First-principles data

r²SCANh predicts that monoclinic BBi₃Nb₁₂O₃₆ (space group Cm) has an E_form of -2.6 eV atom⁻¹.